First-principles data

Crystal, Symmetry, Functional, Remark, Top optical phonon [cm⁻¹]
Mg3Zn4O7, "R3m, no. 160", rigid-ion Morse (force field), without LO-TO splitting, 705
CrMn3Ge4, R3, PET-OMat-S (machine-learned potential), without LO-TO splitting, 300
ordered PdGe0.5Si0.5, "P21, no. 4", SevenNet-l3i5 (machine-learned potential), doubtful: it relaxed to a cell whose proportions differ from the given one's by over 8%; without LO-TO splitting, 310
Ba2PbSnO6, C2/m, MACE-MPA-0 (machine-learned potential), without LO-TO splitting, 638